Computed values

## LiSbO3 [R-3], temperature: 300, carriers: electrons, doping: 19
phonons at Γ and the response to a field (r2SCAN+rVV10) results
static permittivity, as AMSET was given it: 9.8
polar phonon's effective energy: 70 meV